DFT (r2SCAN) run on ThMg7B16 in P6/mmm, hexagonal finished: energy of formation = -0.17 eV per atom
DFT (r2SCAN) run on Rh4Hf3Te4 in P-43m, cubic finished: energy of formation = -0.88 eV per atom
DFT (r2SCAN) run on W3Co3C in Fd-3m, cubic finished: energy of formation = 0.05 eV per atom
DFT (r2SCAN) run on Ni2Ir3Zn3 in Amm2, orthorhombic finished: energy of formation = -0.05 eV per atom
r2SCAN+rVV10 run on CsBS6 in Pmn21, orthorhombic finished: energy of formation = -0.47 eV per atom
HSEsol run on Mg27Cd8PoTe36 in Pm, monoclinic finished: energy of formation = -0.86 eV per atom
hybrid DFT (HSE06) run on LaSiCN in I212121 finished: energy of formation = -0.61 eV per atom
DFT-PBEsol run on Nd5NSe4 in C2/m, monoclinic finished: energy of formation = -1.78 eV per atom
hybrid DFT (HSE06) run on MgZn3O4 in Cm finished: energy of formation = -1.84 eV per atom
DFT (r2SCAN) run on CaTi4Sn3O12 in P21/m, monoclinic finished: energy of formation = -2.71 eV per atom
DFT (r2SCAN) run on Ra2CeOsO6 in R-3m, rhombohedral finished: energy of formation = -2.63 eV per atom
r2SCAN+rVV10 run on Hg4Cd30Te in C2/m finished: energy of formation = 0.02 eV per atom
DFT (r2SCAN) run on SrCu2GeSe4 in P3121, trigonal finished: energy of formation = -0.81 eV per atom
hybrid DFT (HSE06) run on MgBe7Si8N16 in P1, triclinic finished: energy of formation = -1.28 eV per atom
HSE06+D3 run on AuGaS2 in Ibam, orthorhombic finished: energy of formation = -0.52 eV per atom
r2SCAN+rVV10 run on TlInS2 in I-42d finished: energy of formation = -0.64 eV per atom
DFT (r2SCAN) run on ZrTiTaW2C5 in P3m1 finished: energy of formation = -0.53 eV per atom
DFT (r2SCAN) run on Y8Ir in P-3m1, trigonal finished: energy of formation = -0.14 eV per atom
DFT (r2SCAN) run on Pd2Cu8AgAu13 in Cmm2, orthorhombic finished: energy of formation = -0.07 eV per atom
DFT (r2SCAN) run on Ba4As2Se in Pbam, orthorhombic finished: energy of formation = -1.54 eV per atom
r2SCAN+rVV10 run on zinc-blende mercuric telluride finished: energy of formation = -0.16 eV per atom [lab value: formation enthalpy = -33.9 kJ/mol, or -0.176 eV/atom (298 K)]
SCAN run on Ba3SiTe3Se2 in P4212, tetragonal finished: energy of formation = -1.53 eV per atom
DFT (r2SCAN) run on ZrZnGa22As24 in Imm2, orthorhombic finished: energy of formation = -0.45 eV per atom
DFT (r2SCAN) run on WCo5 in P63/mmc finished: energy of formation = 0.16 eV per atom